First-principles data

| Crystal | Space group | System | Theory | Result |
|---|---|---|---|---|
| Ba₂Bi₂Ca | Cmc2₁ | valence-band holes | HSE06 + spin-orbit coupling | Seebeck coefficient (1e+18 cm⁻³ doping, 900 K) 511 uV/K; Seebeck coefficient (1e+19 cm⁻³ doping, 900 K) 432 uV/K; Seebeck coefficient (1e+20 cm⁻³ doping, 900 K) 242 uV/K; Seebeck coefficient (1e+21 cm⁻³ doping, 900 K) 81 uV/K |
| AlBaGaS₄ | P4/nbm | at a temperature of 300 K | r²SCAN+rVV10 | lattice thermal conductivity κL of an individual 100 nm crystallite along the a axis 1.7 W m-1 K-1; b-axis lattice thermal conductivity of a single 100 nm grain 1.7 W m-1 K-1; phonon thermal conductivity in the c direction inside one 100 nm grain 5.7 W m-1 K-1 |
| Nb₁₂O₃₃W | C2 | - | DFT (r2SCAN) | largest electro-optic tensor element rij 11.1 pm/V; maximum n³r 126 pm/V; max. EO figure of merit n³r/εr (εr parallel to the field) 2.75 pm/V |
| BaLaCrO4 | I4mm | - | r²SCAN+U | average frequency weighted by the Ba partial VDOS 127 cm^-1; average frequency weighted by the La partial VDOS 127 cm^-1; average frequency weighted by the Cr partial VDOS 314 cm^-1; average frequency weighted by the O partial VDOS 369 cm^-1 |